Relaxed structures from a DFT study of Ga on Hf's site near the interface of amorphous HfO2 on amorphous InGa3Zn2O8

They can include metastable forms and reference structures, such as a clean host or a free molecule. Learned potentials proposed many of the starting structures, and made any amorphous part.

A periodic cell (Ga61Hf79In20O320Zn40, charge -1), relaxed in HSE06:
520
Lattice="11 11 0 -11 11 0 0 0 25.96" pbc="T T T"
O -4.722 8.383 0.028
O 6.251 8.416 0.011
Ga 0.857 4.875 0.178
Ga 0.843 15.817 0.179
O 0.629 1.35 0.384
O 0.623 12.327 0.395
Ga -9.208 9.334 0.567
Ga 1.81 9.373 0.566
O 4.483 5.765 0.733
O -6.735 10.988 0.666
O 4.315 10.986 0.66
O 4.519 16.738 0.738
O 0.553 8.049 0.79
O -0.742 5.863 0.943
O -7.565 8.45 0.908
O 3.442 8.471 0.921
O -0.724 16.821 0.94
O 0.459 19.088 0.867
Zn -6.248 12.898 0.99
Zn 4.771 12.884 0.999
In -1.255 2.434 1.104
In -1.27 13.443 1.1
O 7.714 9.948 1.308
O -3.298 9.977 1.311
O 1.831 16.506 1.645
O 1.814 5.517 1.671
O -3.805 5.869 1.718
Zn 7.298 11.836 1.703
Zn -3.724 11.872 1.697
O -3.832 16.846 1.71
Zn -3.904 7.978 1.797
Zn 7.061 7.961 1.775
In 9.784 9.783 1.823
In -1.228 9.84 1.85
O -9.948 10.376 1.938
O 1.01 10.361 1.951
Ga -6.504 9.776 2.092
Ga 4.508 9.775 2.093
Ga -9.595 12.294 2.133
Ga 1.39 12.294 2.141
O -4.788 13.624 2.143
O 6.229 13.613 2.144
Zn -5.303 15.581 2.096
Zn 5.723 15.57 2.088
O -7.848 13.033 2.186
O 3.145 13.021 2.175
Ga 0.495 6.784 2.257
O -1.943 7.819 2.35
Ga 0.518 17.759 2.26
O 0.59 3.023 2.401
O 0.584 14.038 2.378
O -2.009 18.75 2.358
Ga -2.098 5.602 2.541
In 3.452 6.778 2.455
O 9.349 11.846 2.465
O -1.653 11.873 2.478
O -2.106 14.734 2.549
In 3.473 17.756 2.459
O -2.1 3.72 2.554
Ga -2.12 16.622 2.555
Zn 2.612 3.851 2.698
Zn 2.621 14.841 2.68
O -5.773 8.08 2.848
O 5.22 8.081 2.865
O -5.229 11.057 2.967
O 5.777 11.05 2.991
O 1.731 18.849 3.126
O 1.696 7.858 3.15
O 4.216 4.921 3.365
O 4.235 15.893 3.356
O -0.407 5.785 3.541
O -7.653 10.167 3.475
O 3.329 10.177 3.453
O -0.402 16.798 3.545
Zn -3.45 13.885 3.633
Zn 7.56 13.855 3.629
Ga -9.488 9.659 3.711
Ga 1.5 9.666 3.736
Zn -6.95 12.014 3.713
Zn 4.038 12.009 3.706
Ga 0.166 4.066 3.896
Ga 0.163 15.073 3.88
O -0.703 9.672 4.001
O -0.709 20.623 3.951
O -9.824 11.745 4.07
O 1.177 11.776 4.077
O -2.806 6.074 4.291
O -2.8 17.03 4.339
Ga -4.232 10.679 4.445
In -1.926 7.971 4.503
Ga 6.752 10.652 4.474
In -0.902 11.814 4.527
In 10.095 11.773 4.489
O 1.9 15.27 4.543
In -1.958 18.95 4.502
O 1.895 4.293 4.564
Ga -5.512 7.887 4.686
Ga 5.45 7.868 4.716
O -3.879 8.912 4.653
O 7.096 8.886 4.686
O 3.494 6.919 4.865
O -2.968 12.009 4.915
O 8.039 11.962 4.94
O 3.473 17.874 4.854
O -0.732 2.935 5.032
O -0.749 13.982 5.036
O -4.417 14.589 5.088
O 6.622 14.581 5.091
Ga 3.469 16.035 5.141
Ga 3.459 5.071 5.156
O -7.336 12.972 5.276
O 3.696 12.98 5.271
Ga -3.755 5.203 5.56
O 1.622 9.324 5.586
Ga -3.767 16.181 5.617
O 1.609 20.298 5.556
O -5.079 6.45 5.699
O 5.92 6.447 5.741
O -5.133 11.29 5.915
O 5.893 11.255 5.979
In -9.102 12.235 6.02
In 1.911 12.286 6.03
Ga 2.771 8.044 6.113
Ga 2.776 19.032 6.067
Zn -5.95 13.91 6.183
Zn 5.097 13.896 6.17
O -6.416 8.703 6.257
O 4.582 8.713 6.327
O -0.188 0.304 6.533
O -1.241 7.915 6.452
O -1.267 18.912 6.454
O -0.159 11.384 6.584
Zn 0.027 9.364 6.709
Ga -3.538 12.158 6.746
Zn 0.04 20.306 6.695
Ga -0.539 3.381 6.798
O 4.056 4.545 6.826
Ga 7.487 12.106 6.774
Ga -0.555 14.441 6.803
O 4.103 15.536 6.806
Ga -6.243 10.386 7.029
Ga 4.762 10.393 7.109
O -0.39 5.138 7.187
O -2.988 5.164 7.257
O 1.077 13.718 7.301
O -3.03 16.16 7.335
O -0.437 16.196 7.252
O 1.028 2.573 7.364
Zn -5.333 7.271 7.385
Zn 5.661 7.258 7.425
O -7.956 10.986 7.356
O 3.069 11.059 7.386
O -1.893 2.314 7.58
Ga -1.813 6.591 7.597
O -4.686 13.345 7.557
O 6.352 13.322 7.579
O -1.902 13.391 7.578
Ga -1.872 17.614 7.616
O 2.09 7.398 7.677
O -2.644 10.795 7.698
O 2.074 18.479 7.67
O 8.344 10.767 7.801
Zn 0.971 5.865 8.236
O -3.586 7.627 8.191
O 7.426 7.653 8.224
Ga 9.968 11.644 8.193
Ga -1.098 11.733 8.222
Zn 0.956 16.948 8.212
O -5.164 10.333 8.48
O 0.523 9.779 8.625
O 5.816 10.396 8.595
In -3.288 3.611 8.707
Ga 4.262 15.702 8.725
O 0.452 20.84 8.661
Ga 4.218 4.669 8.761
Ga -3.483 9.423 8.766
Ga 7.471 9.416 8.844
In -3.327 14.579 8.833
O -6.421 6.695 8.866
O 4.559 6.693 8.897
Ga -8.739 10.36 8.904
Ga 2.252 10.4 8.907
Zn 1.815 2.655 9.047
Zn 1.779 13.673 9.015
Zn -5.369 12.35 9.125
O -7.208 13.874 9.141
O 3.792 13.925 9.135
O -0.718 6.803 9.166
Zn 5.529 12.539 9.188
O -0.766 17.932 9.197
Ga 2.869 7.41 9.419
Ga 2.891 18.435 9.398
O -4.999 15.667 9.514
O 6.04 15.675 9.494
O 2.403 16.527 9.53
O 2.412 5.433 9.559
O -7.48 9.195 9.573
O 3.482 9.206 9.574
O -1.959 9.207 9.895
O -3.648 12.815 9.877
Ga -0.182 8.681 9.961
O -8.945 11.784 9.996
O 1.97 11.831 9.98
O 9.979 11.978 10.032
O -0.951 12.087 10.037
Ga -0.231 19.734 10.023
In -4.585 6.673 10.123
O 8.966 9.318 10.133
O 7.215 13.066 10.126
In 6.339 6.634 10.172
O -2.13 4.148 10.459
O 6.432 8.821 10.467
O -4.483 8.888 10.466
O 1.39 7.769 10.578
O -2.078 15.18 10.586
O 1.402 18.88 10.589
Ga -1.372 5.822 10.651
Ga -6.093 9.828 10.731
Ga 4.885 9.9 10.671
O -6.069 11.636 10.726
O 4.825 11.718 10.74
Ga -1.373 16.907 10.658
O 1.181 3.137 10.8
O 1.217 14.253 10.763
Ga 8.366 11.925 10.975
O -2.759 6.854 11.113
Zn -10.415 11.486 11.148
Ga -2.584 12.036 11.056
In -7.496 13.033 11.146
In 3.361 13.09 11.149
Zn 0.54 11.402 11.205
O -2.834 17.82 11.18
Ga 1.918 15.963 11.312
Ga 1.9 4.837 11.373
Ga -2.877 8.788 11.566
O 3.587 4.063 11.696
O 0.033 5.285 11.682
Ga 7.943 8.817 11.659
Zn 7.394 14.466 11.69
O 3.531 15.102 11.709
O 0.075 16.426 11.655
O 0.112 9.564 11.766
O 0.137 20.646 11.811
O -5.713 6.603 11.86
O 5.178 6.66 11.895
In -0.518 14.163 12.036
In -0.551 3.068 12.131
O -2.602 10.57 12.089
O 7.637 10.708 12.149
O -6.483 9.28 12.415
O 4.533 9.411 12.395
Zn -3.121 15.163 12.377
Ga 1.101 8.072 12.477
O 8.548 13.028 12.493
Ga 4.863 16.007 12.514
Ga 1.24 19.144 12.492
Ga 4.786 5.061 12.569
O -2.692 13.196 12.558
O 2.099 6.349 12.813
O 2.126 17.394 12.807
O 0.25 1.217 12.927
O -7.808 12.108 12.948
O 2.859 12.065 12.855
O 0.047 12.316 12.881
O 6.125 14.796 13.034
Zn -5.194 8.019 13.188
Zn 5.695 8.082 13.19
O -4.779 15.136 13.214
O -3.317 8.27 13.27
O 7.613 8.264 13.347
O 1.286 3.688 13.437
O -0.402 7.379 13.386
Zn 10.39 10.417 13.44
Zn -1.068 10.559 13.355
O -0.339 18.55 13.395
Zn 3.372 10.288 13.536
O 1.081 14.739 13.478
O -1.553 15.556 13.597
O -1.356 4.217 13.739
Hf 0.232 5.498 13.843
Zn -7.175 10.333 13.785
Hf 0.243 16.63 13.824
O 2.094 8.677 14.026
Hf 7.398 11.806 14.038
O 2.201 19.674 14.092
Hf 1.865 1.921 14.155
Ga -3.342 12.541 14.208
Hf 1.739 13.005 14.174
O 4.262 16.237 14.281
O 4.199 5.28 14.361
Zn -2.056 7.539 14.494
Zn -1.965 18.7 14.512
Hf 3.113 6.965 14.675
O 8.856 10.697 14.668
Hf 3.209 17.928 14.678
O -2.488 11.057 14.824
O -6.011 7.804 14.947
O 5.687 12.82 14.866
O -5.037 13.035 14.9
O 4.914 7.882 14.956
O 0.056 10.434 15.007
Hf 5.331 14.78 15.145
O 6.162 10.448 15.225
Hf -5.53 15.002 15.21
O 0.232 21.471 15.173
O 1.612 5.721 15.336
O 8.509 13.122 15.284
O -2.16 13.491 15.345
O 1.645 16.756 15.333
O -5.576 10.393 15.384
O 2.963 10.897 15.354
O -8.142 11.077 15.384
O 3.14 13.879 15.424
O -7.687 13.755 15.519
O -3.957 4.884 15.576
O -1.017 5.919 15.572
O -0.872 17.061 15.585
Hf -2.105 4.132 15.683
O -3.908 16.109 15.749
O 0.668 1.921 15.821
Hf -1.98 15.383 15.836
O 0.715 12.807 15.892
O -3.086 7.913 16.101
Hf -9.396 9.455 16.106
Hf 1.43 9.479 16.087
Hf -1.098 11.834 16.101
Hf 9.941 11.826 16.076
Hf -6.411 12.011 16.149
O -2.936 18.938 16.154
Hf 4.704 11.555 16.254
Hf 6.194 8.718 16.379
Hf -4.916 8.806 16.467
O 2.632 7.737 16.553
O 2.731 18.68 16.604
O -0.079 8.059 16.725
O 0.014 19.139 16.837
O -0.077 4.035 16.948
O -0.048 15.055 16.944
Hf 0.564 6.139 17.01
O 5.284 14.942 17.142
Hf 0.71 17.234 17.082
Hf 1.831 2.974 17.183
Hf 1.89 14 17.156
O -5.668 14.964 17.221
O 4.708 9.754 17.421
O -0.983 10.358 17.519
O -5.58 7.138 17.553
O 5.465 7.183 17.618
O 9.881 10.412 17.556
O -2.593 4.302 17.653
Hf -1.936 8.468 17.712
O 6.022 12.146 17.687
O -5.113 12.152 17.672
O -2.558 15.304 17.748
O -1.466 1.866 17.847
Hf -4.257 5.554 17.791
O 2.057 10.129 17.843
O 3.515 12.764 17.801
Hf -1.898 19.495 17.833
O -3.575 9.672 17.894
O -8.784 10.09 17.861
O -7.566 12.832 17.914
O -1.464 12.788 17.925
Hf -4.229 16.561 17.926
O 2.096 4.839 17.981
O 7.313 9.559 18.041
O 2.155 15.846 18.02
O -6.073 9.616 18.096
Hf 3.614 8.092 18.373
Hf -7.365 8.048 18.476
O 1.002 1.784 18.636
O -2.837 6.826 18.654
O 1.118 12.898 18.668
O -2.81 17.808 18.727
Hf -0.976 3.667 18.826
Hf 5.258 13.773 18.834
O -0.29 5.763 18.863
Hf -5.781 13.765 18.899
Hf -0.9 14.593 18.87
O -0.26 16.716 18.88
O 1.646 7.557 19.015
O 1.63 18.488 19.02
Hf -4.663 10.853 19.24
Hf 10.116 11.5 19.235
Hf 6.531 10.999 19.338
Hf -1.005 11.358 19.282
Hf -8.376 11.455 19.344
Hf 2.646 11.496 19.276
O -0.936 8.419 19.541
O 6.059 15.709 19.455
O 3.799 6.397 19.623
O -4.887 15.653 19.58
O -0.891 19.359 19.61
O 3.812 17.418 19.699
O -4.13 13.04 19.846
O 6.947 13.085 19.839
Hf 1.751 5.652 19.89
Hf 1.757 16.6 19.942
O 3.429 9.428 19.981
O -6.439 11.912 20.032
O 4.649 11.922 19.97
O -7.816 9.391 20.145
O -10.245 10.719 20.134
O -2.71 10.751 20.129
O 0.757 10.762 20.148
O -2.189 4.526 20.197
O 8.439 10.816 20.163
O 0.692 3.937 20.305
O -2.116 15.449 20.274
Hf -1.604 6.488 20.402
O 4.149 14.407 20.436
O 0.704 14.903 20.363
Hf -1.553 17.439 20.45
O -1.178 2.13 20.465
Hf 0.859 8.754 20.503
O -1.109 13.022 20.459
O -6.893 14.429 20.469
Hf 0.935 19.733 20.563
O -4.911 9.728 20.997
O 6.201 9.773 20.975
O 2.386 12.528 21.146
Hf 4.682 5.322 21.207
O -8.712 12.595 21.169
Hf 4.719 16.291 21.189
O 0.354 6.792 21.257
O -2.982 7.675 21.324
Hf -3.483 14.302 21.264
Hf 7.638 14.276 21.303
O 0.39 17.733 21.294
O -2.919 18.659 21.357
Hf 0.516 2.368 21.54
Hf 0.585 13.243 21.489
O 2.615 5.613 21.73
Hf 4.39 9.057 21.827
Hf -2.957 9.61 21.83
Hf 8.164 9.601 21.838
O 2.644 16.557 21.766
Hf -6.683 9.019 21.899
O -0.788 9.485 21.916
O -4.387 4.891 21.994
O -5.738 7.157 22.031
O 5.271 7.19 21.987
Hf -6.863 12.997 22.035
Hf 4.214 12.989 22.009
O -0.676 20.445 21.979
O 2.274 8.455 22.059
O -4.425 15.918 22.052
O 2.256 19.392 22.189
O -1.91 5.672 22.424
O -6.839 10.945 22.545
O 4.256 10.956 22.524
O 6.233 13.146 22.509
O -4.853 13.16 22.523
O -1.907 16.678 22.506
Hf -3.787 6.654 22.939
O -2.374 13.787 22.901
O -6.832 14.982 22.918
O 4.235 14.951 22.91
O -2.303 2.83 22.967
Hf -3.781 17.679 22.967
O 0.448 3.517 23.147
Hf 1.624 6.798 23.052
O 0.462 14.405 23.117
Hf 1.611 17.715 23.097
O 0.422 11.901 23.227
O 0.402 0.961 23.253
O -3.808 8.676 23.522
O 7.173 8.727 23.476
O -2.372 10.749 23.5
O 8.71 10.728 23.509
Hf -0.39 10.155 23.725
Hf -1.34 15.29 23.819
Hf -0.287 21.143 23.786
Hf -1.378 4.425 23.9
O 0.313 8.23 23.941
O -6.741 8.915 24.038
O 4.25 8.916 23.994
O 3.17 12.694 24.014
O 0.344 19.172 24.008
O -7.864 12.706 24.051
O 3.082 6.38 24.39
Hf -3.936 13.216 24.393
Hf 7.099 13.207 24.415
O 3.096 17.339 24.427
O 0.307 5.818 24.503
O -5.211 5.958 24.476
O 5.767 5.98 24.483
O 0.276 16.75 24.501
Hf 3.945 10.849 24.558
Hf -7.108 10.853 24.574
Hf 1.237 2.209 24.669
O -2.49 6.524 24.699
O -4.952 11.309 24.694
O 6.095 11.309 24.691
Hf 1.27 13.136 24.666
Hf 4.119 4.507 24.796
Hf 4.128 15.469 24.787
O -2.584 17.691 24.762
O -9.114 10.266 24.961
O 1.95 10.32 24.983
O -2.982 14.951 25.012
O -2.999 3.937 25.069
Hf 7.511 9.941 25.14
Hf -3.528 9.954 25.158
Hf -6.372 7.443 25.369
Hf -0.807 7.376 25.39
Hf 4.611 7.472 25.361
O -5.602 14.023 25.407
O 5.407 13.998 25.41
Hf -0.823 18.329 25.401
O -0.345 3.522 25.546
O 2.312 3.843 25.476
O -1.415 9.409 25.505
O -0.343 14.462 25.515
O 2.311 14.799 25.459
O -1.383 20.411 25.517
Zn -3.796 5.503 25.817
Zn -3.783 16.496 25.802
O -2.814 12.319 25.885
O 8.216 12.306 25.895
